First-principles data

PBEsol gives BaCa2Sb2 (space group P-3m1) an elastic Debye temperature of 204.6 K.
PET-OMAD-S (machine-learned potential) predicts that cadmium(II) telluride (space group Cmc21) has an elastic Debye temperature of 154.3 K. Measurements on CdTe (sphalerite, F-43m) find a Debye temperature of 164 K (0 K).